First-principles data

crystal, space group, case, theory, result
AlB2-type tantalum diboride, -, "O_B, 1 of 16 replaced", rMS-RPBEl, density of electronic states g(E) within roughly 0.4 eV on either side of the Fermi level 0.263 states/eV per atom
Ca₅Ge₃O₁₁, P1̄, -, MACE-MPA-0 (machine-learned potential), E_form -2.7 eV/atom
Mg₄Zr₅, I4/mmm, "(100) facet, 4.7 Å thin film", HSE06 hybrid DFT, work function φ 3.4 eV
ZrAuCu, P6̄m2, -, r2SCAN meta-GGA, unit-cell parameter a 4.468 Å; unit cell dimension c 2.940 Å
NbNi₂Zn₃, P4/mmm, "(110) facet, 8.1 Å thin film", DFT-LDA, work function φ 4.5 eV
Nb2CSb, R-3m, "(11-20) surface, 9.8 Å film", MS-PBEl, density of electronic states g(E) within roughly 0.2 eV on either side of the Fermi level 0.669 states/eV per atom
NiAs-type SnCu, -, -, r²SCAN+D3(BJ), density of electronic states g(E) within roughly 0.4 eV on either side of the Fermi level 0.310 states/eV per atom
Rh₂ZnB, Cmcm, "(110) facet, 8.4 Å thin film", GGA-PBEsol, work function φ 4.4 eV